Compound & Case & Method & Remark & Result \\
\hline
wurtzite-type GaN with scandium substituted on 12.5% of the cation sites & zero stress, one Ga$_{42}$Sc$_6$N$_{48}$ special quasirandom structure (SQS) & HSE06 on r²SCAN+rVV10 geometries & this method missed its lab check & theoretical band gap E$_g$ (counting any defect levels) 3.49 eV \\
polar Pca2₁ phase of HfO$_2$ with 12.5 cat.% Ta and N on 6.25% of anion sites & fully relaxed, one Hf$_{28}$Ta$_4$O$_{60}$N$_4$ SQS, uniform switching through the tetragonal P4_2/nmc structure & HSE06 on r²SCAN+rVV10 geometries & the tetragonal structure is distorted & theoretical band gap E$_g$ (at the transition state) 4.51 eV \\
P21/c-phase HfO$_2$ with 3.12% of the cation sites taken by Al and 1.56% of the anion sites taken by F & zero stress, one Hf$_{31}$AlO$_{63}$F special quasirandom structure (SQS) & DFT (r2SCAN) & not checked against measurements & theoretical band gap E$_g$ (counting any defect levels) 4.60 eV \\
layered hexagonal (held flat) Al0.67Sc0.33N with Ti on 6.25% of the cation sites and compensating vacancies on 2.08% of the cation sites & stress-free, one quasi-random Al28Sc16Ti3N48 cell & HSE06 on r²SCAN+rVV10 geometries & this method missed its lab check & theoretical band gap E$_g$ (counting any defect levels) 2.38 eV \\
antipolar orthorhombic (Pbca) Hf0.5Zr0.5O2 with Ga on 6.25% of the cation sites and compensating vacancies on 1.56% of the O sites & clamped to the polar phase's (001) plane at -1% biaxial strain, in its own lowest orientation, one quasi-random Hf15Zr15Ga2O63 cell & HSE06 on r²SCAN+rVV10 geometries & not checked against measurements & theoretical band gap E$_g$ (counting any defect levels) 5.30 eV \\
Hf-site co-substituted SrHfO$_3$ perovskite (1 Ga + 1 Nb, 8-f.u. cell) & lowest-energy arrangement identified, zero stress, space group P-1 & DD-PBE0 on r²SCAN+rVV10 geometries & not checked against measurements & theoretical band gap E$_g$ 5.03 eV \\
P21/c ZrO$_2$ with 6.25% of the cations replaced by Ti & zero stress, one Zr$_{30}$Ti$_2$O$_{64}$ special quasirandom structure (SQS) & HSE06 on r²SCAN+rVV10 geometries & not checked against measurements & theoretical band gap E$_g$ (counting any defect levels) 4.65 eV \\
antipolar orthorhombic (Pbca) Hf$_{0.5}$Zr$_{0.5}$O$_2$ doped with 3.12 cat.% Mg, charge-compensated by oxygen vacancies on 1.56% of the O sites & +1% biaxial strain relative to the polar phase's (111) plane, lowest-energy orientation for this phase, one Zr$_{16}$Hf$_{15}$MgO$_{63}$ SQS cell & DFT (LDA) & not checked against measurements & theoretical band gap E$_g$ (counting any defect levels) 3.74 eV \\
the 180° domain wall on (11-20) in wurtzite MgTe & the armchair inversion boundary & HSE06 on r²SCAN+rVV10 geometries & not checked against measurements; small changes of the gap are unreliable & theoretical band gap E$_g$ (of a single domain, on the supercell's k-mesh) 3.32 eV; theoretical band gap E$_g$ (with the walls, on the supercell's k-mesh) 3.27 eV; E$_{VBM}$ − E$_{VBM}$(single domain) 0.08 eV; conduction-band edge shift relative to a single domain 0.02 eV \\
Sr-doped m-Hf$_{0.5}$Zr$_{0.5}$O$_2$ (P21/c), 3.12 cat% Sr, with 1.56% compensating O vacancies & +3% biaxial strain relative to the polar phase's (001) plane, lowest-energy orientation for this phase, one Zr$_{16}$Hf$_{15}$SrO$_{63}$ SQS cell & HSE06 on r²SCAN+rVV10 geometries & not checked against measurements & theoretical band gap E$_g$ (counting any defect levels) 5.36 eV \\
Ga/Sb co-substituted anatase TiO$_2$ with 2 Ga and 2 Sb on the Ti sublattice per 8 f.u. & most favorable arrangement found, P2 symmetry, no external stress & HSE06 on r²SCAN+rVV10 geometries & not checked against measurements & theoretical band gap E$_g$ 4.46 eV \\
wurtzite-type Al$_{0.83}$Sc$_{0.17}$N with gallium substituted on 50% of the cation sites & zero stress, one Ga$_{24}$Al$_{16}$Sc$_8$N$_{48}$ special quasirandom structure (SQS) & HSE06 on r²SCAN+rVV10 geometries & this method missed its lab check & theoretical band gap E$_g$ (counting any defect levels) 4.20 eV \\
polar Pca2₁ phase of Hf$_{0.5}$Zr$_{0.5}$O$_2$ with 6.25 cat.% Ce & (001) layer biaxially strained by -3%, one Hf$_{15}$Zr$_{15}$Ce$_2$O$_{64}$ quasirandom cell, no configurational averaging & DFT (r2SCAN) & not checked against measurements & theoretical band gap E$_g$ (counting any defect levels) 2.47 eV \\
perovskite SrTiO$_3$ with 4 Sr replaced by Ca in a supercell of 8 formula units & one quasi-random cell, (001) film clamped to the lattice of SrRuO3, space group Pm & HSE06 on r²SCAN+rVV10 geometries & not checked against measurements; for one orientation of the dopants & theoretical band gap E$_g$ 3.68 eV \\
polar o-ZrO$_2$ co-doped on the cation sublattice with Sc (6.25%) and Nb (6.25%) & zero stress, single Zr$_{28}$Sc$_2$Nb$_2$O$_{64}$ SQS, lowest-energy unconstrained switching path found, 32 f.u. reversed & HSE06 on r²SCAN+rVV10 geometries & - & theoretical band gap E$_g$ (at the transition state) 4.84 eV \\
wurtzite-phase bulk Al$_{0.75}$Sc$_{0.25}$N & ordered alloy with zigzag chains of the rarer cation, stress-free & HSE06 on r²SCAN+rVV10 geometries & not checked against measurements & theoretical band gap E$_g$ 5.05 eV \\